First-principles data

[GGA-PBEsol] α-Ti [P63/mmc], Hf substituting for Ti, 4.17% Hf: lattice constant a = 2.910 Å, lattice constant c = 4.593 Å, mean distance from the doped site to its 12 nearest neighbours = 2.914 Å, change in volume per atom = 1.216 %
[PET-OMat-S+D3(BJ) (machine-learned potential)] Mg2Cd2HgSe5 [C2, #5]: elastic Debye temperature = 183.4 K